Simulation summary

compound  symmetry  functional  result
Sc₂YS  R3̄m  SCAN  density of states within about 0.2 eV of the Fermi level 1.226 states/eV per atom; mean Fermi velocity 1.715 10⁵ m/s
Ni4InSn2Sb  Pmm2  GGA-PBEsol  density of states within about 0.2 eV of the Fermi level 0.516 states/eV per atom; shear modulus (Hill average) 46.90 GPa; Young's modulus (Hill average) 125.1 GPa; Poisson's ratio (Hill average) 0.333; longitudinal speed of sound in a polycrystal 4.513 km/s; transverse speed of sound in a polycrystal 2.256 km/s